Calculated properties

| compound | symmetry | functional | result |
|---|---|---|---|
| RuFeTiGe | F-43m, #216 | r²SCAN | nearest neighbours (Fe–Ge) 2.56 Å; nearest neighbours (Ti–Fe) 2.56 Å; nearest neighbours (Ti–Ru) 2.56 Å |
| CoPt2 | I4/mmm | r²SCAN | nearest neighbours (Co–Pt) 2.63 Å |
| Tl6Se2IBr2 | C2/m, #12 | r²SCAN+rVV10 | nearest neighbours (Tl–Se) 2.93 Å; nearest neighbours (Tl–Br) 3.12 Å; nearest neighbours (Tl–I) 3.43 Å |
| C26H22N4O2 | P-1, #2 | r²SCAN+rVV10 | nearest neighbours (H–O) 1.01 Å; nearest neighbours (C–H) 1.08 Å; nearest neighbours (C–N) 1.34 Å; nearest neighbours (C–O) 1.35 Å; nearest neighbours (C–C) 1.38 Å |
| Rh6Mo5W | Cmmm, #65 | r²SCAN | nearest neighbours (Mo–Mo) 2.72 Å; nearest neighbours (Rh–Rh) 2.73 Å; nearest neighbours (W–Mo) 2.73 Å |
| AuPd6Ba2B | R-3m, #166 | r²SCAN | nearest neighbours (Pd–B) 2.09 Å; nearest neighbours (Pd–Au) 2.76 Å; nearest neighbours (Ba–Pd) 3.18 Å |
| GaCuSr2O3S | P4/nmm, #129 | r²SCAN | nearest neighbours (Ga–O) 1.88 Å; nearest neighbours (Cu–S) 2.39 Å; nearest neighbours (Sr–O) 2.46 Å |
| RuMgLa | Cmce, #64 | r²SCAN | nearest neighbours (La–Ru) 2.33 Å; nearest neighbours (Mg–Ru) 2.76 Å |
| Pb2Y2La2C | I4/mmm, #139 | r²SCAN | nearest neighbours (Y–C) 2.45 Å; nearest neighbours (La–C) 2.70 Å; nearest neighbours (Y–Pb) 3.35 Å |
| Mo2Ag2O7 | C2/m, #12 | r²SCAN | nearest neighbours (Mo–O) 1.75 Å; nearest neighbours (Ag–O) 2.34 Å |
| AuNiF5 | C2/c, #15 | r²SCAN+U | nearest neighbours (Au–F) 1.93 Å; nearest neighbours (Ni–F) 1.98 Å |
| ordered Rb0.5K0.5TlO | Cm, #8 | r²SCAN | nearest neighbours (Tl–O) 2.33 Å; nearest neighbours (K–O) 2.68 Å; nearest neighbours (Rb–O) 2.79 Å |
| TcBaLi3N3 | R-3, #148 | r²SCAN | nearest neighbours (Tc–N) 1.87 Å; nearest neighbours (Li–N) 2.09 Å; nearest neighbours (Ba–N) 2.79 Å |
| InY3 | Pm-3m, #221 | r²SCAN | nearest neighbours (Y–In) 3.45 Å; nearest neighbours (Y–Y) 3.45 Å |
| sodalite (Al3Na4Si3O12Cl) | - | r²SCAN | nearest neighbours (Si–O) 1.62 Å; nearest neighbours (Al–O) 1.74 Å; nearest neighbours (Na–O) 2.33 Å; nearest neighbours (Na–Cl) 2.72 Å |
| Sn4Pt2Ru | R-3m, #166 | r²SCAN | nearest neighbours (Pt–Sn) 2.66 Å; nearest neighbours (Ru–Sn) 2.73 Å |